Calculated properties

La₆Au₅Sn (Cmmm) | r2SCAN | intraband plasma frequency 3.15 eV | Fermi velocity v_F (rms) 3.83 ×10⁵ m/s | ρ_0 × λ 20.8 ×10⁻¹⁶ Ω m² | lowest plasma frequency ω_p 3.09 eV | Drude plasma energy (maximum over directions) 3.19 eV | best-axis ρλ 19.9 ×10⁻¹⁶ Ω m²
PdAgAu (C2) | r2SCAN | intraband plasma frequency 6.12 eV | Fermi velocity v_F (rms) 8.84 ×10⁵ m/s | ρ_0 × λ 12.0 ×10⁻¹⁶ Ω m² | lowest plasma frequency ω_p 5.94 eV | Drude plasma energy (maximum over directions) 6.31 eV | best-axis ρλ 11.3 ×10⁻¹⁶ Ω m²
FePt₂ (I4/mmm) | r2SCAN | intraband plasma frequency 7.11 eV | Fermi velocity v_F (rms) 7.00 ×10⁵ m/s | ρ_0 × λ 7.69 ×10⁻¹⁶ Ω m² | lowest plasma frequency ω_p 5.55 eV | Drude plasma energy (maximum over directions) 7.77 eV | best-axis ρλ 6.14 ×10⁻¹⁶ Ω m²
SrPdZnGe2 (I-4m2) | r2SCAN | intraband plasma frequency 5.19 eV | Fermi velocity v_F (rms) 8.16 ×10⁵ m/s | ρ_0 × λ 15.1 ×10⁻¹⁶ Ω m² | lowest plasma frequency ω_p 4.91 eV | Drude plasma energy (maximum over directions) 5.71 eV | best-axis ρλ 12.8 ×10⁻¹⁶ Ω m²
Rb₂MgTlSb₂ (Ibam) | r²SCAN+rVV10 | intraband plasma frequency 2.16 eV | Fermi velocity v_F (rms) 6.84 ×10⁵ m/s | ρ_0 × λ 73.6 ×10⁻¹⁶ Ω m² | lowest plasma frequency ω_p 0.07 eV | Drude plasma energy (maximum over directions) 3.03 eV | best-axis ρλ 38.1 ×10⁻¹⁶ Ω m²
PtCu₃Au₄ (C2/m) | r2SCAN | intraband plasma frequency 6.46 eV | Fermi velocity v_F (rms) 9.05 ×10⁵ m/s | ρ_0 × λ 11.1 ×10⁻¹⁶ Ω m² | lowest plasma frequency ω_p 5.88 eV | Drude plasma energy (maximum over directions) 6.74 eV | best-axis ρλ 10.0 ×10⁻¹⁶ Ω m²
Mg₅Pd₂ (Ibam) | r2SCAN | intraband plasma frequency 6.15 eV | Fermi velocity v_F (rms) 8.79 ×10⁵ m/s | ρ_0 × λ 12.3 ×10⁻¹⁶ Ω m² | lowest plasma frequency ω_p 5.59 eV | Drude plasma energy (maximum over directions) 6.86 eV | best-axis ρλ 10.4 ×10⁻¹⁶ Ω m²
Y₃Mg₃Ni₂ (C2/m) | r2SCAN | intraband plasma frequency 3.05 eV | Fermi velocity v_F (rms) 3.23 ×10⁵ m/s | ρ_0 × λ 18.4 ×10⁻¹⁶ Ω m² | lowest plasma frequency ω_p 2.66 eV | Drude plasma energy (maximum over directions) 3.31 eV | best-axis ρλ 16.4 ×10⁻¹⁶ Ω m²
BaCaNi₃Ge₂ (Pmma) | r2SCAN | intraband plasma frequency 2.56 eV | Fermi velocity v_F (rms) 3.06 ×10⁵ m/s | ρ_0 × λ 24.9 ×10⁻¹⁶ Ω m² | lowest plasma frequency ω_p 0.98 eV | Drude plasma energy (maximum over directions) 3.21 eV | best-axis ρλ 16.1 ×10⁻¹⁶ Ω m²
La4PdPTe2 (P2/m) | r²SCAN+rVV10 | intraband plasma frequency 1.97 eV | Fermi velocity v_F (rms) 2.56 ×10⁵ m/s | ρ_0 × λ 33.8 ×10⁻¹⁶ Ω m² | lowest plasma frequency ω_p 1.43 eV | Drude plasma energy (maximum over directions) 2.34 eV | best-axis ρλ 25.0 ×10⁻¹⁶ Ω m²
La3YS4 (C2/m) | r2SCAN | intraband plasma frequency 5.12 eV | Fermi velocity v_F (rms) 6.59 ×10⁵ m/s | ρ_0 × λ 13.3 ×10⁻¹⁶ Ω m² | lowest plasma frequency ω_p 4.89 eV | Drude plasma energy (maximum over directions) 5.27 eV | best-axis ρλ 12.6 ×10⁻¹⁶ Ω m²
CuZnAl (Imm2) | r2SCAN | intraband plasma frequency 7.33 eV | Fermi velocity v_F (rms) 11.8 ×10⁵ m/s | ρ_0 × λ 11.4 ×10⁻¹⁶ Ω m² | lowest plasma frequency ω_p 4.44 eV | Drude plasma energy (maximum over directions) 8.44 eV | best-axis ρλ 8.84 ×10⁻¹⁶ Ω m²